Computed values

As measured, the (110) surface of AlSb (F-43m) has an ionisation energy of 5.22 eV (single crystal, (110) face, 2e+17 carriers per cm³, 300 K, p-type, photoemission threshold). The (110) surface of AlSb (film 8.7 angstroms in thickness) was studied in optB86b-vdW, where its ionization energy equals 5.00 eV.